Computed values

compound  case  functional  remark  avg. ICOHP (In–P back bonds, intact), before modification, surface In binding 1 added Br [eV]  average In-P back-bond ICOHP after surface modification (unbroken bonds, surface In with 1 added Br) [eV]
InP (110) surface, bare before adsorption, with 1.4 × 10¹⁴ Br atoms/cm² adsorbed  1.47 nm^2 surface supercell  r2SCAN+rVV10  from a provisional projection  -4.89  -4.24